Calculated properties

[B3LYP-D4/C-PCM] TS2 for Y–O bond cleavage of Y(OH)₂(H₂O)–OSi(OH)₃ by H₃PO₄ in water, a cluster model of yttrium silicate, 3 further explicit waters, etchant at 1 mol/L, a path on which the metal first binds the new group; at this point: Y-O forms: Y-O bond distance (bond to the leaving group) = 2.166 Å, unsigned wavenumber of the imaginary mode = 104 cm-1, d(Y–O) of the forming bond = 2.999 Å, ∠(incoming group···central atom–leaving group) = 78 °
[rev-vdW-DF2//r2SCAN+rVV10] Ru(0001) with 1.0 I per nm² on its terrace, etch step *Ru + *I → RuI(g) (the Ru is an adatom, and takes I from the terrace), 1.01 nm² cell (remark: not checked against measurements; its electronic state is in doubt): E_rxn to the adsorbed product state = 0.42 eV
[r2SCAN+rVV10] free-standing (010)-cut slab of Pbca TiO₂ (brookite) containing 6 layers of metal atoms, indices for (a, b, c) = (9.2, 5.4, 5.1) Å, 5 H₂O(ads) per 47 Å² on each side (remark: not checked against measurements): avg. M–OH bond length (surface OH, bound to 2 cations) = 2.01 Å, average Bader charge on surface OH groups coordinated to 2 metal atoms = -0.61 e, mean q_Bader of H₂O at the surface (cation coordination number 0) = 0.02 e, mean cation–H₂O bond distance for 1-fold coordinated H₂O at the surface = 2.12 Å, average Bader charge of surface H₂O bonded to 1 cation = 0.01 e
[r2SCAN] amorphous Ga₂O₃, O atom (bonded to 3 Ga at 1.84 to 2.01 Å), defect-free, melt-quenched sample 5 (remark: such values missed their lab check; a learned potential made the glass): nuclear quadrupole coupling constant C_Q of ¹⁷O = 6.05 MHz, EFG asymmetry parameter η = 0.60
[HSE06] an O vacancy with added 2 F near the interface of Al2O3 on As-terminated In0.5Ga0.5As(001), 1.0 Å into the amorphous Al2O3 from interface 1, the upper As-terminated (001) face of In0.5Ga0.5As against Al2O3 (remark: one site in one model; includes a wider rearrangement of the stack; not checked against measurements): binding energy (positive if bound) relative to 2 separate atoms of interstitial F 4.9 Å into the amorphous Al2O3 (Fermi level at the VBM of In0.5Ga0.5As) = 2.74 eV, binding energy (positive if bound) relative to 2 separate atoms of interstitial F 4.9 Å into the amorphous Al2O3 (Fermi level at mid-gap of In0.5Ga0.5As) = 2.22 eV, binding energy (positive if bound) relative to 2 separate atoms of interstitial F 4.9 Å into the amorphous Al2O3 (Fermi level at the CBM of In0.5Ga0.5As) = 1.70 eV
[PBEsol ΔSCF on r2SCAN+rVV10 geometries] pristine aluminum (111) substrate, surface Al atom (bonded to 9 Al, and to Ti of the adsorbate; 0.1 Å below the adsorbate-free surface's top heavy atom; one of 2 alike) beside the adsorbed product of the step TiCl4 → TiCl3* + Cl*, surface concentration Γ = 0.91 nm⁻² (remark: its lab check passed, but had no case like this; the product may have lower forms): Al 2p3/2 binding energy (referenced to the Fermi level, calibrated to one measured line) = 72.42 eV, binding energy offset of the aluminum 2p3/2 photoemission peak from the substrate's own peak = -0.22 eV
[ωB97X-D3(BJ)] the reactant complex of the gas-phase protolysis TaH3Cp2 + CH3C(O)OH → TaH3(CH3C(O)O)Cp + CpH, singlet: distance between the Ta and C atoms whose bond is broken in the reaction = 2.38 Å, Ta-C Mayer bond order (bond broken by the reaction) = 2.05, distance between the H and O atoms whose bond is broken in the reaction = 0.99 Å, H-O Mayer bond order (bond broken by the reaction) = 0.88, separation of the tantalum and oxygen atoms between which the reaction forms a bond = 4.00 Å, Mayer bond order of the Ta–O bond formed in the reaction = 0.02
[rev-vdW-DF2] the reaction AlClF* → AlCl* + F* on Al-terminated D023-ZrAl3(110) (remark: this method missed its lab check): transition-state energy relative to the adsorbed reactant = 0.53 eV
[DD-PBE0 on HSE06 geometries] θ-Al₂O₃ [C2/m], pair made of Hf incorporated on the Al sublattice and an Al-site vacancy (Hf_Al–V_Al), charge 0, spin 1, on the Al site with 4 O at a mean 1.77 Å and the Al site with 4 O at a mean 1.77 Å, about Cs symmetry, nucleus: Al with 4 O at 1.75 to 1.79 Å, 3.17 Å from the atom with the most spin, mean of 2 alike (remark: the ground state is unsure): ²⁷Al nuclear quadrupole coupling constant (NQCC) = 4.73 MHz, site spin magnetisation (Voronoi-cell integration) = -0.001 electrons
[r2SCAN] interstitial Pt atom in organosilicate glass (SiCOH) with 25% CH₂ bridges, q = +1 e, Fermi level in mid-gap, arithmetic mean over the global-minimum sites of the cells (remark: not checked against measurements; the glass is a bond-switching model): insertion energy relative to bulk Pt = 4.25 eV, formation energy with μ_Pt set to the energy of an isolated Pt atom = -1.42 eV
[transition-state theory on RPBE//r2SCAN+rVV10] otherwise clean, 2×1-reconstructed (001) face of silicon with rebonded steps of type SB, reaction PH2* → PH* + H* (decomposition of an adsorbed fragment; the group's H moves to a surface Si atom that is three or more bonds from its site, and its P atom bonds to a surface Si atom that is bonded to its site) at two neighbouring rebonded atoms at a step's foot (Si-PH2 and Si-H), periodic surface cell, 4.73 nm² (remark: r2SCAN+rVV10 missed its lab check on barriers; a bare dimer is flat rather than buckled in some state; a spin crossing wasn't calculated; its electronic state is in doubt; the steps were kept buckled, though a level form with spins is lower in some methods): log10(k/s⁻¹) at 400 °C = 4.2, log10(k/s⁻¹) at 600 °C = 6.2, log10(k/s⁻¹) at 800 °C = 7.5, log10(k/s⁻¹) at 1000 °C = 8.3
[DD-PBE0 on HSE06 geometries] ZrSiO₄ [I4₁/amd], Si-site vacancy (V_Si), charge 0, spin 1, about C1 symmetry, nucleus: Si with 4 O at 1.62 to 1.64 Å, 3.07 Å from the atom with the most spin (remark: a lower, rearranged state exists; the state is in doubt; the isotropic part lacks core polarization): isotropic hyperfine interaction with the ²⁹Si nucleus = 0.46 MHz, ²⁹Si anisotropic HFCC A_aniso (A∥ = A_iso + 2A_aniso) = -0.41 MHz
[PBE0-D3(BJ)/SMD//B3LYP-D4] aqueous-phase scission of the Si-C linkage by H₃PO₄ in the Si(OSiH₃)₂(OH)-CH₃ cluster representing a low-κ SiCOH dielectric, 3 further explicit waters, etchant at 1 mol/L, a second alternative to the lowest path found, dissociative path (remark: this method missed its lab check; rough, as a constrained structure stands in for a saddle): largest free energy barrier at 25 °C measured from the reactants or any preceding minimum = 187.5 kJ/mol
[r2SCAN] zincblende GaP [F4̄3m], Ge incorporated on the P sublattice (Ge_P), total spin moment of 1 μB in the 0 charge state and 0 μB in the -1 charge state (remark: depends on the cell's size; such values missed their lab check): E_rel (q = 0, from the q = -1 geometry) = 0.06 eV, Huang–Rhys factor in charge state 0, starting from the geometry of charge state -1 = 2.6, effective mode energy in charge state 0, one-dimensional 0/-1 configuration coordinate = 18 meV, E_rel (q = -1, from the q = 0 geometry) = 0.09 eV, Huang–Rhys factor in charge state -1, starting from the geometry of charge state 0 = 3.2, effective mode energy in charge state -1, one-dimensional 0/-1 configuration coordinate = 24 meV
[r2SCAN] TaSi2 [P6222], C trapped at a vacancy of Ta (remark: not checked against measurements): log₁₀(N_vac/N_host) for a trapped C fraction of 0.5 at T = 100 °C = -15.1, log₁₀(N_vac/N_host) for a trapped C fraction of 0.5 at T = 400 °C = -8.8, log₁₀(N_vac/N_host) for a trapped C fraction of 0.5 at T = 800 °C = -5.9
[HSE06] O vacancy with 2 N in place of 2 O beside it near the interface of amorphous Al2O3 on bixbyite In2O3(001), located in bixbyite-type In₂O₃ at a distance of 0.0 Å from interface 1 (remark: one site in one model; shallow levels aren't counted; involves a charge at which two N have bonded as N2 or its anion; includes a wider rearrangement of the stack; a charge that is stable in HSE06 wasn't tried in r2SCAN): stable defect charge at EF = 0, with EF measured from the VBM of bixbyite In₂O₃ = 6 e, charge state of lowest formation energy with EF at the CBM of In₂O₃ in the bixbyite structure = 4 e
[RPBE] HBr adsorption on the pristine WC(0001) slab with W termination, associative (non-dissociative) adsorption at 1.14 nm⁻² (remark: at best metastable, as a reacted form is lower in r2SCAN+rVV10): shortest Br_ads–W_surf bond distance = 2.89 Å
[r2SCAN+rVV10] hydroxylated wurtzite ZnO(0001) (5.6 bridging OH per nm²) with adsorbed MoCl₅, coverage 0.92 per nm², reacted: split into MoCl4 (on O and Zn) and Cl (on Zn), 1 Mo-Cl bond opened (remark: not checked against measurements; the slab has an unscreened polarization field; other products may be lower): adsorption energy of the reacted state relative to the gas-phase molecule (negative if exothermic) = -5.27 eV
[r2SCAN ΔSCF] amorphous In-Ga-Zn-O (In:Ga:Zn = 2:1:3), In atom (neighbours O at 2.03, 2.05, 2.07 and 2.12 Å; nearest metal In at 3.11 Å; 2.44 Å from the defect) at an O vacancy (charge +2; the missing O was bonded to 2 In and 1 Zn; nearest metals Zn at 2.1 Å, In at 2.4 Å, In at 2.8 Å, Zn at 3.1 Å and Zn at 3.1 Å) (remark: not checked against measurements; a learned potential made the glass; includes a lasting rearrangement of the glass; without the cell's charged background, about 0.2 eV higher per unit of positive charge): In 3d chemical shift in binding energy, referenced to the average of all In sites in the defect-free film = 0.38 eV
[harmonic transition-state theory on r2SCAN+rVV10//rev-vdW-DF2] elementary step Hf(NH)Cl* → HfCl* + NH* on HfN(100) with mixed Hf/N termination (remark: the same calculation in rev-vdW-DF2 missed its lab check on barriers): log10 of the forward rate coefficient in s⁻¹ at 200 °C = -15.9, log10 of the forward rate coefficient in s⁻¹ at 300 °C = -11.0, log10 of the forward rate coefficient in s⁻¹ at 400 °C = -7.5, base-10 logarithm of the per-site reverse rate constant in s⁻¹ at 300 °C and unit coverages = 8.8
[HSE06 at r2SCAN's lattice] 4H-SiC, pair made of Sc incorporated on the Si sublattice and the F interstitial (Sc_Si–Fᵢ), 4H polytype, charge -2, Cs symmetry, local vibrational mode: the highest of 4, mostly of atoms other than the defect's F: vibrational frequency in the harmonic approximation = 1060 cm-1
[r2SCAN on HSE06 geometries] monoclinic HfO₂, pair made of Lu incorporated on the Hf sublattice and S incorporated on the O sublattice (Lu_Hf–S_O), charge 0, spin 1/2, on the O site with 3 Hf at a mean 2.08 Å, about C1 symmetry, nucleus: S with 2 O at 2.35 to 2.57 Å, 3 Hf at 2.44 to 2.76 Å and 1 Lu at 2.89 Å, part of the defect and with the most spin (remark: this charge is never the stable one): e²Qq/h of ³³S = -29.4 MHz, site spin magnetisation (Voronoi-cell integration) = 0.539 electrons
[r2SCAN+rVV10] bare cubic TaN(100), distorted, reaction MoO2Cl2 → MoO2Cl* + Cl* (dissociative adsorption), 1.54 nm² cell (remark: its electronic state is in doubt; other bonds change too; the ideal slab's distortion is peculiar to this cell): ZPE(adsorbed state before reaction) − ZPE(separated reactants) = 0.05 eV, ΔZPE of reaction (separated reactants → product) = 0.06 eV
[PBEsol ΔSCF on HSE06 geometries] GeO₂-covered Ge(001), O atom (bonded to 2 Ge at 1.69 to 1.88 Å with an angle of 122°; 1.9 Å from the defect's centre; 5.3 Å into the amorphous GeO2 from the interface) at a Ge dangling bond (backed by three O) (charge -1; 3.4 Å into the amorphous GeO2 from the interface) in a stack (remark: atoms' shifts narrowly missed their lab check; one small model of the interface): O 1s core-level shift with respect to the mean binding energy in the interior of a-GeO₂ without the defect = -1.93 eV, initial-state term of the O 1s XPS chemical shift, measured from the mean peak position within the amorphous GeO₂ layer of the model without the defect = -1.60 eV, final-state term in ΔEB(O 1s), taking the interior mean of the defect-free amorphous GeO₂ as zero = -0.33 eV
[harmonic transition-state theory on rev-vdW-DF2] bond-breaking step Ti(CH₃)Cl₂* → TiCl₂* + CH₃* on C54-TiSi₂(131) (a < b < c) terminated in Si/Ti (remark: this method missed its lab check on barriers): log10 of the forward rate coefficient in s⁻¹ at 200 °C = 8.6, log10 of the forward rate coefficient in s⁻¹ at 300 °C = 9.2, log10 of the forward rate coefficient in s⁻¹ at 400 °C = 9.6, base-10 logarithm of the per-site reverse rate constant in s⁻¹ at 300 °C and unit coverages = 8.9
[r2SCAN] amorphous In-Ga mixed oxide with a molar In-to-Ga ratio of 1:2, In atom (bonded to 5 O; 2.94 Å from the defect) at an O vacancy (charge +2; the missing O was bonded to 2 In and 1 Ga; nearest metals In at 2.1 Å, Ga at 2.2 Å, In at 2.5 Å, In at 2.9 Å and In at 3.1 Å) (remark: not checked against measurements; a learned potential made the glass; includes a lasting rearrangement of the glass; without the cell's charged background, about 0.2 eV higher per unit of positive charge; with the core hole its sign may differ): initial-state In 1s core-level binding energy shift relative to the In average in the defect-free film = -0.16 eV, initial-state ΔBE(In 1s) vs. the same atom without the defect = -0.03 eV
[r2SCAN+rVV10] polar orthorhombic Hf₀.₅Zr₀.₅O₂(111) thin film (space group Pca2_1) with iridium (111) top and bottom electrodes shorted together, 6 cation planes thick, ordered alloy, fcc Ir strained to fit the film, abrupt single-domain model, polarization counted from cubic fluorite, with 1/2 H added for each outermost cation at its top interface, polarized toward the top interface, at the interface that the polarization points toward (remark: not checked against measurements): distance between the film's outermost cation plane and the first electrode plane = 2.89 Å, buckling Δz of the first electrode plane = 0.17 Å, net charge of the nearer electrode half by Bader partitioning, normalised to interface area = -0.14 e/nm², mean Bader charge on the outermost hydrogen atoms of the film = -0.30 e, mean Bader charge on the outermost oxygen atoms of the film = -1.24 e, greatest out-of-plane protrusion of the film's H atoms past its interfacial cation layer = 1.35 Å
[TASK on r2SCAN+rVV10 geometries] W-site-doped 2H-WS₂ (P63/mmc) with an atomic ratio Tc/(W + Tc) of 4.17% (7.7×10²⁰ cm⁻³), bulk vdW solid, neutral dopant array, undoped-host lattice parameters from r2SCAN+rVV10, site point group mm2, SOC off (remark: not checked against measurements; another form is close in energy, and other methods may prefer it): calculated ⟨E⟩ − Ev of the majority-spin impurity band in the bandgap = 0.80 eV, calculated lowest energy of the dopant-induced majority-spin band in the gap, referenced to the top of the valence band = 0.63 eV, calculated highest energy of the dopant-induced gap band in the majority spin channel with respect to the VBM = 0.88 eV, proportion of majority-spin in-gap impurity band states occupied by electrons = 100 %, weight of the majority-spin in-gap impurity states on the Tc site = 34 %, contribution of the atoms neighboring Tc to the majority-spin in-gap impurity band = 16 %
[r2SCAN+rVV10] hydroxylated (0001) slab of hexagonal La₂O₃ (OH coverage: 10.0 nm⁻²), surface O atom (bonded to 2 La, and to Ta of the adsorbate; level with the adsorbate-free surface's top heavy atom) beside the adsorbed product of the step O-Ta(NMe2)4* + H2O → O-Ta(NMe2)3(OH)* + HNMe2 (earlier: Ta(NMe2)5 binds at O-H and loses NMe2 as HNMe2), surface concentration Γ = 0.83 nm⁻² (remark: one of several forms of this termination; the surface is metastable, as it has a lower form; the product may have lower forms): r(O-La) = 2.51 Å, O(surface)-Ta(adsorbate) bond distance = 1.90 Å
[HSE06 on r2SCAN geometries] amorphous In-Ga-Zn oxide (In:Ga:Zn = 3:2:1), O atom (bonded to 2 In and 1 Zn at 1.88 to 2.07 Å), defect-free, quenched sample 4 (remark: such values missed their lab check; a learned potential made the glass): nuclear quadrupole coupling constant C_Q of ¹⁷O = 6.29 MHz
[HSE06] In replacing Si near the interface of an amorphous SiO₂ layer on amorphous InGaZnO₄, 2.1 Å from interface 2 in a-SiO₂, coordinated by 4 O (remark: one site in one model; shallow levels aren't counted; includes a wider rearrangement of the stack): energetically favored charge state with the Fermi level at the top of the valence band of amorphous InGaZnO₄ = 1 e, most stable charge state when EF lies at the CBM of a-InGaZnO₄ = -1 e
[PBEsol] Sn at the Σ11 (332)[1-10] symmetric tilt grain boundary in bcc Mo, 1.07 solute atoms per nm² (remark: the same calculation in r2SCAN missed its lab check): solute segregation energy from its most stable site in bulk Mo to the most favourable segregation site (negative for exothermic segregation) = -0.76 eV